First-principles data

bare a-HfO2, C atom (bonded to 3 H and C) of intact adsorbed EtOH, adsorbed at an areal density of 0.84/nm²; HSE06 ΔSCF on r2SCAN+rVV10 geometries (remark: its lab check passed, but had no case like this; one small patch, and a learned potential made the glass; at best metastable, as a reacted form is lower); BE(C 1s) relative to E_vac of the surface prior to adsorption (single-line experimental calibration): 290.63 eV
pristine Ru(0001), C atom (bonded to 3 H and C; C-C 1.50 Å; one of 2 alike) of intact adsorbed (3-aminopropyl)triethoxysilane, adsorbed at an areal density of 0.63/nm²; r2SCAN ΔSCF on r2SCAN+rVV10 geometries (remark: its lab check passed, but had no case like this); C 1s binding energy (referenced to the Fermi level, calibrated to one measured line): 285.10 eV
clean α-Al2O3(0001) surface, C atom (in C11H10Co2O5; bonded to 3 H and C; one of 3 alike) of the adsorbed product of the step CCTBA → CO* + C11H10Co2O5* (CCTBA dissociates at its Co-C bond), adsorbed at an areal density of 0.73/nm²; PBEsol ΔSCF on r2SCAN+rVV10 geometries (remark: its lab check passed, but had no case like this; the product may have lower forms); BE(C 1s) relative to E_vac of the surface prior to adsorption (single-line experimental calibration): 289.78 eV
pristine Cu(111), C atom (in a molecule with no bond to the surface; bonded to 3 H and C) of intact adsorbed Si(nPr)Cl3, adsorbed at an areal density of 1.14/nm²; r2SCAN ΔSCF on r2SCAN+rVV10 geometries (remark: its lab check passed, but had no case like this; at best metastable, as a reacted form is lower); C 1s binding energy (referenced to the Fermi level, calibrated to one measured line): 284.51 eV
amorphous SiO2 with 4.1 OH per nm², C atom (in a molecule with no bond to the surface; bonded to 3 H and N) of intact adsorbed MeNH2, coverage 0.69 per nm²; r2SCAN ΔSCF on r2SCAN+rVV10 geometries (remark: its lab check passed, but had no case like this; one small patch, and a learned potential made the glass; the surface is metastable, as it has a lower form); BE(C 1s) relative to E_vac of the surface prior to adsorption (single-line experimental calibration): 291.74 eV
bare GaN(10-10), C atom (in C8H13Pt; bonded to 3 H and C) of reacted Pt(MeCp)Me3 (split into C8H13Pt (on Ga and N) and CH3 (on Ga)), coverage 1.01 per nm²; PBEsol ΔSCF on r2SCAN+rVV10 geometries (remark: its lab check passed, but had no case like this; other products may be lower); BE(C 1s) relative to E_vac of the surface prior to adsorption (single-line experimental calibration): 290.17 eV
unpassivated silicon (100) in the p(2×2) tilted-dimer structure, C atom (in C12H29N3Ta; bonded to N and 3 C) of reacted Ta(NtBu)(NEt2)3 (split into C12H29N3Ta (on Si) and C4H10N (on Si)), adsorbed at an areal density of 0.42/nm²; r2SCAN ΔSCF on r2SCAN+rVV10 geometries (remark: its lab check passed, but had no case like this; other products may be lower); BE(C 1s) relative to E_vac of the surface prior to adsorption (single-line experimental calibration): 291.30 eV
pristine Pt(111), C atom (in C9H15Pt; bonded to H, 2 C and Pt, and to Pt of the surface; one of 2 alike) of the adsorbed product of the step Pt(MeCp)Me3 → C9H15Pt* + H* (Pt(MeCp)Me3 dissociates at a C-H bond of the ring's methyl), adsorbed at an areal density of 0.94/nm²; RPBE ΔSCF on r2SCAN+rVV10 geometries (remark: its lab check passed, but had no case like this; the program warned about the relaxation's electronic state; the product may have lower forms); C 1s binding energy (referenced to the Fermi level, calibrated to one measured line): 284.48 eV
amorphous Si3N4 with 4.3 NH2 and 4.3 NH per nm², C atom (in a molecule with no bond to the surface; bonded to N and 2 C) of intact adsorbed aniline, coverage 0.86 per nm²; HSE06 ΔSCF on r2SCAN+rVV10 geometries (remark: its lab check passed, but had no case like this; one small patch, and a learned potential made the glass; the surface is metastable, as it has a lower form); BE(C 1s) relative to E_vac of the surface prior to adsorption (single-line experimental calibration): 289.99 eV
Ir(111) with one fcc-bound O atom per four top-layer Ir atoms (2×2 periodicity), C atom (bonded to O and Co, and to Ir of the surface; one of 2 alike) of intact adsorbed CoCp(CO)2, adsorbed at an areal density of 0.98/nm²; RPBE ΔSCF on r2SCAN+rVV10 geometries (remark: its lab check passed, but had no case like this; at best metastable, as a reacted form is lower; a bond of the surface opens); C 1s binding energy (referenced to the Fermi level, calibrated to one measured line): 285.70 eV
hydroxylated monoclinic ZrO2(-111) surface (4.5 bridging OH/nm²), C atom (bonded to 2 H and 2 C; one of 4 alike) of intact adsorbed HexSH, adsorbed at an areal density of 0.75/nm²; PBEsol ΔSCF on r2SCAN+rVV10 geometries (remark: its lab check passed, but had no case like this; at best metastable, as a reacted form is lower); BE(C 1s) relative to E_vac of the surface prior to adsorption (single-line experimental calibration): 289.80 eV
pristine Co(0001), C atom (in CH3; bonded to 3 H, and to 3 Co of the surface) of reacted SiMe3(NHSiMe3) (split into C5H16NSi2 (on Co) and CH3 (on Co)), adsorbed at an areal density of 0.68/nm²; r2SCAN ΔSCF on r2SCAN+rVV10 geometries (remark: its lab check passed, but had no case like this; other products may be lower); C 1s binding energy (referenced to the Fermi level, calibrated to one measured line): 283.76 eV
bare (101) surface of anatase TiO2, C atom (bonded to 3 H and C) of intact adsorbed EtCOOH, adsorbed at an areal density of 0.86/nm²; r2SCAN ΔSCF on r2SCAN+rVV10 geometries; BE(C 1s) relative to E_vac of the surface prior to adsorption (single-line experimental calibration): 290.52 eV
NiAl(110) (clean surface), C atom (in a molecule with no bond to the surface; bonded to 3 H and N; C-N 1.44 Å; one of 8 alike) of intact adsorbed Ta(NMe2)5, adsorbed at an areal density of 1.08/nm²; PBEsol ΔSCF on r2SCAN+rVV10 geometries (remark: its lab check passed, but had no case like this); C 1s binding energy (referenced to the Fermi level, calibrated to one measured line): 284.74 eV
AlN(10-10) with one NH2 adsorbed at each top-layer Al site and one H at each top-layer N site, C atom (bonded to 3 H and Al; C-Al 1.97 Å) of intact adsorbed AlMe2Cl, adsorbed at an areal density of 1.08/nm²; r2SCAN ΔSCF on r2SCAN+rVV10 geometries (remark: its lab check passed, but had no case like this); BE(C 1s) relative to E_vac of the surface prior to adsorption (single-line experimental calibration): 287.60 eV
(110) surface of molybdenum with a 2×1 superstructure of oxygen in threefold hollows at half-monolayer coverage, C atom (bonded to 2 H and 2 C; one of 2 alike) of intact adsorbed tricarbonyl(1,3-cyclohexadiene)ruthenium, adsorbed at an areal density of 0.89/nm²; RPBE ΔSCF on r2SCAN+rVV10 geometries (remark: its lab check passed, but had no case like this; a bond of the surface opens; the hole is probably overscreened in this small cell; a charge-transfer final state, so the main line may lie higher); C 1s binding energy (referenced to the Fermi level, calibrated to one measured line): 285.19 eV